Computed values

La$_2$GaAl$_2$Sn (space group P-6m2), P-6m2 order with 25% unlike pairs by DFT (PBEsol) -> volume 24.8 Å³ per atom